Crystal & Space group & Case & Functional & Result \\
\hline
delafossite CuLaO$_2$ & - & - & PBE+D3(BJ) & lowest optical phonon at the zone centre (negative if imaginary) 108.6 cm⁻¹ \\
Sn$_4$CuAg$_{11}$ & No. 42 & - & PET-OMAD-S (machine-learned potential) & lowest optical phonon at the zone centre (negative if imaginary) 45.81 cm⁻¹ \\
AlNiCo & No. 8 & - & PET-OMat-S (machine-learned potential) & lowest optical phonon at the zone centre (negative if imaginary) 86.48 cm⁻¹ \\
SiC & P63/mmc & - & non-SCC DFTB (tight binding) & lowest optical phonon at the zone centre (negative if imaginary) 443.6 cm⁻¹ \\
WSO$_6$ & No. 123 & - & MACE-MPA-0 (machine-learned potential) & lowest optical phonon at the zone centre (negative if imaginary) -578.9 cm⁻¹ \\
LiH$_2$OCl & No. 63 & -0.75% biaxial strain in the (100) plane & PET-OMat-S (machine-learned potential) & lowest optical phonon at the zone centre (negative if imaginary) -36.48 cm⁻¹ \\
Al$_2$LaGe$_2$ & No. 164 & +1.5% biaxial strain in the (0001) plane & PET-MAD-S 1.6 (machine-learned potential) & lowest optical phonon at the zone centre (negative if imaginary) 94.38 cm⁻¹ \\
YRbTe$_2$ & No. 194 & - & MACE-MPA-0 (machine-learned potential) & lowest optical phonon at the zone centre (negative if imaginary) 24.96 cm⁻¹ \\
GeTiO$_3$ & No. 148 & - & PBEsol & lowest optical phonon at the zone centre (negative if imaginary) 99.02 cm⁻¹; mean electronic relative permittivity 6.150; long-wavelength refractive index (mean over directions) 2.480 \\
ordered Pd$_3$Li$_3$ZnSn$_{0.5}$Ge$_{0.5}$ & No. 42 & - & PET-OMat-S (machine-learned potential) & lowest optical phonon at the zone centre (negative if imaginary) 39.08 cm⁻¹ \\
PbZnO$_2$ & - & free-standing 2D crystal & MACE-MPA-0 (machine-learned potential) & lowest optical phonon at the zone centre (negative if imaginary) 121.1 cm⁻¹ \\
Al$_2$Ni & No. 164 & - & PBEsol & lowest optical phonon at the zone centre (negative if imaginary) 170.3 cm⁻¹ \\
In5GaAs6 & Cm & - & MACE-MPA-0 (machine-learned potential) & lowest optical phonon at the zone centre (negative if imaginary) 40.95 cm⁻¹ \\
ordered Al$_{0.5}$Ga$_{0.5}$P & No. 115 & -0.75% uniaxial strain along [110] & PET-OMAD-S (machine-learned potential) & lowest optical phonon at the zone centre (negative if imaginary) 110.7 cm⁻¹ \\
BiSbSe$_2$Te & - & free-standing 2D crystal, +1.5% biaxial strain in its plane & PBEsol & lowest optical phonon at the zone centre (negative if imaginary) 46.86 cm⁻¹ \\
Sr2GaTaO6 & Fm-3m & - & PET-OMat-S (machine-learned potential) & lowest optical phonon at the zone centre (negative if imaginary) -102.5 cm⁻¹ \\
Mo$_2$W & No. 164 & - & PET-MAD-S 1.6 (machine-learned potential) & lowest optical phonon at the zone centre (negative if imaginary) 158.5 cm⁻¹ \\
ReTiNb$_2$ & No. 10 & -2.4% biaxial strain in the (001) plane & PBEsol & lowest optical phonon at the zone centre (negative if imaginary) 151.5 cm⁻¹ \\
Mo2SeTe3 & P3m1 & +1% uniaxial strain along [0001] & rVV10 & lowest optical phonon at the zone centre (negative if imaginary) 21.32 cm⁻¹ \\
trigonal Te & P3221 & - & rev-vdW-DF2 & lowest optical phonon at the zone centre (negative if imaginary) 80.93 cm⁻¹ \\
TaRu$_2$VO$_8$ & No. 35 & - & SevenNet-0 (machine-learned potential) & lowest optical phonon at the zone centre (negative if imaginary) 96.11 cm⁻¹ \\
HfGe$_2$Si$_3$N$_8$ & No. 6 & - & MACE-MPA-0 (machine-learned potential) & lowest optical phonon at the zone centre (negative if imaginary) 80.68 cm⁻¹ \\
Sr3CaSe4 & Cmmm & -1.6% biaxial strain in the (001) plane & PET-OMAD-S+D3(BJ) (machine-learned potential) & lowest optical phonon at the zone centre (negative if imaginary) 61.47 cm⁻¹ \\
Ba$_2$SbI & No. 156 & - & PET-OMat-S (machine-learned potential) & lowest optical phonon at the zone centre (negative if imaginary) 40.39 cm⁻¹ \\